The carbon vacancy in 4H-silicon carbide (lowest-energy configuration for each charge state) was studied in hybrid DFT (HSE06) (remark: not checked against measurements), where its algebraically smallest eigenvalue of P_ij, the elastic dipole tensor, in the 0 charge state (positive if the crystal expands) equals -13.6 eV, its intermediate eigenvalue of the elastic dipole tensor in charge state 0 (positive for lattice expansion) equals -9.1 eV and its largest eigenvalue of the defect force-dipole tensor at charge 0 (positive when the defect expands the lattice) equals 13.3 eV. Within rev-vdW-DF2, the reaction C2H4* → 2 CH2* on Si-terminated tetragonal MoSi2(112) (remark: this method missed its lab check) is found to have a reaction barrier measured from the adsorbed reactant of 1.62 eV and a transition-state energy referenced to the vapour-phase reactant of 0.30 eV. Within LAK on r2SCAN geometries, In-doped 3C-SiC (F-43m) with 6.25% of the C sites substituted (3.0×10²¹ cm⁻³) (periodic neutral impurities, r2SCAN lattice of the undoped host, spin-orbit coupling neglected) (remark: not checked against measurements; the valence band edge is ill-defined) is found to have a calculated mean energy of the In p level in the gap (above the valence band edge) of 1.48 eV, a calculated bottom of the In p level in the gap (above the valence band edge) of 1.02 eV, a calculated top of the In p level in the gap (above the valence band edge) of 1.93 eV, an electron filling of the indium p level in the bandgap of 85 % and a share on In of the In p level in the gap of 32 %. The aluminum vacancy in orthorhombic Ni5Al3 (space group Cmmm, no. 65) (4-fold m2m site, setting with a < b) was studied in PBEsol + dilute-defect thermodynamics (remark: the same calculation in r2SCAN missed its lab check on diffusion in compounds), where its effective formation energy at 300 °C in the stoichiometric crystal equals 2.05 eV, its effective defect formation energy E_f,eff from the local Arrhenius slope of concentration at 300 °C, off-stoichiometric with 0.2 at.% excess Al equals 2.32 eV and its effective defect formation energy E_f,eff from the local Arrhenius slope of concentration at 300 °C, off-stoichiometric with 0.2 at.% excess Ni equals 1.77 eV. Rh(CH2CCH2)(CO)2* on the Si-terminated RhSi(011) surface (MnP structure type, axes b < a < c) was studied in rev-vdW-DF2, where its shortest Rh–Si bond length between adsorbate and surface equals 2.43 angstrom, its minimum Rh(ads)-Rh(surf) bond distance equals 2.76 angstrom, its shortest C–Si bond length between adsorbate and surface equals 1.91 angstrom, its shortest C–Rh bond length between adsorbate and surface equals 2.10 angstrom, its longest intra-adsorbate Rh-C bond length equals 2.19 angstrom and its maximum C-C bond length within the adsorbate equals 1.54 angstrom. gaseous As(NH2) (name: amidoarsenic) was studied in B2GP-PLYP-D3(BJ)//ωB97X-D3(BJ) (remark: not checked against measurements; a ground state's spin is unsure), where its vertical IE equals 7.77 eV, its adiabatic IP equals 7.46 eV, its vertical electron affinity (VEA) equals 0.58 eV and its EA (adiabatic) equals 0.64 eV. a threefold-coordinated Ga with a dangling bond, bonded to two As and one O, near the interface of Al2O3 on the cation-terminated In0.5Ga0.5As(001) surface (0.5 Å into the In0.5Ga0.5As from interface 1, the upper cation-terminated (001) face of In0.5Ga0.5As against Al2O3, total charge 0, reaction: Ga• + H2 → Ga-H + H) was studied in LC-ωPBE (remark: one path at one site in one model; the released atom ends up bonded, not free; not checked against measurements), where its energy change from the isolated neutral dangling bond and gaseous H2 to the initial state equals 0.01 eV, its transition-state energy relative to the isolated neutral dangling bond and gas-phase H2 equals 0.97 eV and its E(separated products) − E(separated reactants) equals 1.20 eV. Within DFT (r2SCAN), a hydrogen interstitial defect in theta-alumina (lowest-energy configuration for each charge state) (remark: not checked against measurements) is found to have a lowest of the three principal elastic dipole components, charge -1, Fermi level pinned to the VBM (positive = lattice dilation) of 2.2 eV, a second-largest principal value of the elastic dipole tensor P_ij at q = -1 with the Fermi level at the valence band edge (positive sign for expansion) of 6.8 eV and a maximum principal elastic dipole, charge -1, E_F − E_VBM = 0 (positive for expansion) of 12.5 eV. the gas-phase electron-impact dissociative ionization e + SiHFI → SiFI⁺ + H + 2e was studied in r2SCAN-D4//ωB97X-D3(BJ) (remark: not checked against measurements), where its reaction threshold energy from thermochemistry at 0 K equals 11.36 eV. An O atom (bonded to 3 In; 2.48 Å from the defect) at an O vacancy holding two H (charge +2; as one H on metal and a hydroxyl; the missing O was bonded to 2 In and 1 Ga; nearest metals Ga at 1.8 Å, In at 2.4 Å, Zn at 2.9 Å, In at 3.0 Å and In at 3.7 Å) in amorphous InGaZnO4 quenched at 270 K/ps was studied in LAK on r2SCAN geometries (remark: such values missed their lab check; a learned potential made the glass), where its ¹⁷O C_Q equals 4.87 MHz. Within r2SCAN on HSE06 geometries, the nitrogen–arsenic complex (N(i)–As(Si)) in diamond cubic silicon (charge +1, spin 1/2, about C1 symmetry, nucleus: Si with 4 Si at 2.33 to 2.36 Å, 3.72 Å from the atom with the most spin, the higher in isotropic coupling's size of 2 such) (remark: this charge is never the stable one) is found to have a Voronoi spin population of the atom of 0.031 electrons. monoclinic (P21/c) ZrO2 with La on 12.5% of the cation sites and compensating vacancies on 3.12% of the O sites (clamped to the polar phase's (001) plane at 0% biaxial strain, in its own lowest orientation, one quasi-random Zr28La4O62 cell) was studied in r2SCAN+rVV10, where its average Bader charge of La equals 2.15 e, its average Bader charge of Zr equals 2.67 e and its average Bader charge of O equals -1.34 e. Within DFT (r2SCAN), a random wurtzite Al0.667In0.333N alloy is found to have an average Bader charge of Al of 2.49 e, an average Bader charge of In of 1.56 e and an average Bader charge of N of -2.18 e. Within DFT (r2SCAN), a Ga atom (with a share of the trapped electrons; neighbours O at 1.86, 1.90 and 1.98 Å; nearest metal Ga at 2.40 Å; 2.73 Å from the defect) at interstitial H (charge -1; as a hydroxyl; nearest metals Ga at 2.5 Å, Ga at 2.5 Å, Ga at 2.6 Å, Ga at 2.7 Å and Ga at 2.7 Å) in Ga2O3 with an amorphous structure (remark: such values missed their lab check; a learned potential made the glass; metals trap two of the electrons, and in HSE06 such forms are almost never as stable as charge +1; includes a lasting rearrangement of the glass) is found to have a nuclear quadrupole coupling constant C_Q of ⁷¹Ga of -31.6 MHz and an asymmetry η_Q of the quadrupole coupling tensor of 0.69. Within DFT (r2SCAN), Gd:HfO2 in the non-polar Pbcn phase, with Gd on 6.25% of cation sites and compensating V_O on 1.56% of O sites (0 GPa, Hf30Gd2O63 quasirandom supercell, single configuration) (remark: not checked against measurements; 4f levels left out) is found to have a calculated E_g (counting any defect levels) of 3.87 eV. A metal with a share of the trapped electrons at interstitial H (charge -1; with two electrons trapped on metals) in amorphous In-Ga-Zn-O (In:Ga:Zn = 3:1:2) was studied in HSE06 on r2SCAN geometries (remark: such values missed their lab check, which had only other elements; a learned potential made the glass; most sites may ionize in a larger cell; some sites aren't minima in HSE06; some sites include a lasting rearrangement of the glass; most sites are probably less stable than at charge +1), where its ¹¹⁵In C_Q magnitude (mean of 28 In sites) equals 285 MHz, its unsigned quadrupolar coupling C_Q of the ¹¹⁵In nucleus, lowest value among 28 sites where the species is In equals 98 MHz, its highest absolute value of C_Q(¹¹⁵In) across 28 sites occupied by indium equals 443 MHz, its 1σ dispersion in the magnitude of C_Q (e²qQ/h) for ¹¹⁵In over 28 indium sites equals 91 MHz, its mean abs(C_Q) of ¹¹⁵In bonded to 3 O (10 sites) equals 356 MHz and its mean abs(C_Q) of ¹¹⁵In bonded to 4 O (12 sites) equals 283 MHz. NH3* → NH2* + H* on Ru(10-11) was studied in optB88-vdW//rev-vdW-DF2 (remark: not checked against measurements), where its energy change of the surface reaction, each species adsorbed on its own equals -0.41 eV. SiCl4 adsorbed on Si-terminated IrSi(011) (axes b < a < c) was studied in detailed balance with unit sticking on r2SCAN+rVV10//rev-vdW-DF2 (remark: the same calculation in rev-vdW-DF2 missed its lab check on binding energies), where its log10 of the rate constant for desorption in s⁻¹ at 200 °C equals 10.7, its log10 of the rate constant for desorption in s⁻¹ at 300 °C equals 11.5 and its log10 of the rate constant for desorption in s⁻¹ at 400 °C equals 12.0. The reaction [CHO2]* + Mo(CO)6 → [CHO2]Mo(CO)5* + CO at a full inhibitor layer of HCOOH (bound by HCOOH → CHO2* + ½ H2; 7.2 per nm²), less one molecule per cell, on bare Mo(110) surface (1.54 nm² supercell) was studied in optB88-vdW//r2SCAN+rVV10 (remark: not checked against measurements), where its transition-state energy relative to the separated reactants equals 0.82 eV, its E_a from the adsorbed state equals 1.73 eV, its ΔE, separated reactants → adsorbed products equals -0.67 eV and its ΔE, separated reactants → separated products equals 0.88 eV. Ti-site Cu in amorphous TiB2 (mean of the per-site values) was studied in DFT (r2SCAN) (remark: a learned potential made the glass), where its Bader charge of Cu equals 0.18 e, its volume of the Bader basin of Cu equals 11.6 Å³, its on-site magnetic moment of Cu equals 0.0 μ_B and its minimum interatomic distance to Cu equals 2.15 angstrom. Within PBEsol on r2SCAN+rVV10 geometries, F-doped anatase TiO2 with 4 F substituting for O and 1 titanium vacancy per 16 formula units (lowest-energy configuration found, zero stress, space group C2, axes of the ideal anatase cell with a ≤ b) (remark: this method missed its lab check) is found to have an optical dielectric constant ε_opt (E ∥ a) of 6.12, a bb component of the electronic dielectric tensor of 6.12 and a clamped-ion dielectric constant in the c direction of 5.73. The reaction Al (adatom) + Si (top layer) → Al (top layer) + Si (adatom) (incorporation of an adatom) on clean Si(001) 2×1 (2.36 nm² surface cell) was studied in HSE06-D3(BJ)//r2SCAN+rVV10 (remark: not checked against measurements), where its E_inc (negative = favorable) equals -0.12 eV. Within r2SCAN+rVV10, the reaction N(surface) + H2O(g) + 1/2 H2(g) → O(surface) + NH3(g) on initially pristine TiN (100), with 5.6 N per nm² replaced by O (0.71 nm² surface cell) (remark: not checked against measurements) is found to have an integral reaction energy at this coverage, averaged from zero coverage of -0.44 eV and an interval-averaged reaction energy (coverage from 2.8/nm² to the current coverage) of -0.36 eV. Within RPBE, Rh self-diffusion along the coincidence interface of Rh(111) with β-Si3N4(0001) (25:3 surface unit cells, twist angle 30°, in-plane strain in Si3N4 of 2% and 2%) (remark: the same calculation in r2SCAN missed its lab check; an idealized interface) is found to have a vacancy formation energy of Rh of 0.61 eV and an energy of formation of a Rh self-interstitial of 1.27 eV. Within rev-vdW-DF2, the reaction SiHCl3* → SiCl3* + H* on Rh(211) (remark: it probably has a faster way to split; further bonds break past the saddle) is found to have a Si–H distance in the transition state, breaking bond of 1.59 angstrom, a modulus of the imaginary harmonic frequency of the transition structure on a rigid slab of 108 cm⁻¹, a Q_ads^TS (Bader, net) of -0.07 e and a ZPE correction to the forward barrier of -0.08 eV. Within B2GP-PLYP-D3(BJ)//ωB97X-D3(BJ), the gas-phase dissociative ionization e⁻ + Te(OMe)2 → Te(OMe)⁺ + OCH3 + 2 e⁻ (remark: not checked against measurements) is found to have a reaction threshold energy from thermochemistry at 0 K of 10.60 eV. Within DD-r2SCAN, P on O's site in bixbyite In2O3 (space group Ia-3) (net spin 1 μB at charge +4 and 0 μB at charge +3) (remark: it has rearranged away from the named sites; one charge is never the lowest (negative U)) is found to have a (+4/+3) level relative to the valence band maximum of 1.91 eV and a (+4/+3) level's depth below the conduction band minimum of 1.61 eV. a Ge dangling bond (Ge_3≡Ge•) with added H near the Al2O3/Ge(001) interface (0.3 Å inside the Ge from interface 1, where its top (001) surface meets Al2O3) was studied in HISS (remark: one site in one model; includes a wider rearrangement of the stack; a lower structure may be missing; not checked against measurements), where its ΔE_pass (molecular H2 reference, E_F at Ge midgap, negative if exothermic) equals 0.72 eV. pyrrole adsorbed on Ir(111), with a quarter layer of O in fcc hollows (2×2) (molecular adsorbate, areal density 0.98 nm⁻²) was studied in vdW-DF2 (remark: a bond of the surface opens), where its shortest bond from adsorbate C to surface O equals 1.35 angstrom. Within HSE06-D3(BJ)//r2SCAN+rVV10, MoO2Cl2 adsorbed on a full inhibitor layer of benzotriazole (bound by benzotriazole + NH2* → C6H4N3* + NH3; 3.4 per nm²) on amorphous Si3N4 with 4.3 NH2 and 4.3 NH per nm² (1.16 nm² cell) (remark: not checked against measurements; one patch of a glass that a learned potential made; the slab has a lower form) is found to have an adsorption energy for molecular (undissociated) adsorption, negative if favourable of -0.96 eV. Within r2SCAN+rVV10, the reaction Si-N + HF → Si-F + H-N of one molecule with one Si-N bond in Si-rich hydrogenated amorphous silicon nitride (a-SiN:H, 13 at.% H, Si52N56H16 supercell) (single site chosen for low TS energy: bond length 1.78 Å, attacked Si bound to 3 N and 1 Si, leaving N bound to 3 Si, Si–N–Si angles of 103° and 113° to the reacting bond) (remark: this method missed its lab check on reaction energies; the glass is a bond-switching model; the attacked bond doesn't fully break) is found to have an E(product) − E(empty glass) − E(free molecule) of -1.49 eV. The reaction Mg(CH3)* + F* → Mg vacancy + MgF(CH3)(g) at a top Mg atom (originally bonded to 5 F) on (110) surface of MgF2 (1.58 nm² surface cell) was studied in ωB97M-V//r2SCAN+rVV10 (remark: not checked against measurements; a state may be metastable), where its desorption energy of the volatile etch product equals 4.42 eV.